Computed values

| Formula | Space group | Method | Remark | Hole mass (harmonic mean over directions) [m_e] |
|---|---|---|---|---|
| cubic Li3Bi | Fm-3m | LDA (VWN) | - | 0.218 |
| beta-hafnium nitride bromide | - | PBE+D3(BJ) | - | 0.953 |
| PbFCl-type BaFI | - | r2SCAN | doubtful | 1.022 |
| hafnium tin oxide HfSn3O8 | P2 | optB88-vdW | - | 2.518 |